Computed values

compound & symmetry & case & theory & remark & isotropic ¹¹⁹Sn hyperfine coupling a [MHz] & axial ¹¹⁹Sn hyperfine coupling b (A∥ = a + 2b) [MHz] \\
\hline
rutile tin dioxide & P42/mnm, tetragonal & Rh_{Sn}, charge +1, spin 1, about D2h symmetry, nucleus: Sn with 6 O at 2.06 to 2.08 Å, 5.87 Å from the atom with the most spin, mean of 4 alike & HSE06 & the isotropic part lacks core polarization & 4.52 & -0.36 \\